RPBE predicts that the Σ5 (210)[001] symmetric tilt grain boundary in fcc Ir (uniaxial strain normal to the GB at 0 K (transverse lattice clamped), 30-site bicrystal supercell, 3.9 Å minimum lateral extent, 13 Å between boundaries) (remark: not checked against measurements; less sure, as a step didn't converge; the boundary gave way in part first, so it may depend much on the loading steps) has a change in the ideal tensile strength from the perfect crystal's (that being pulled the same way in its smallest cell) of -35.3 %.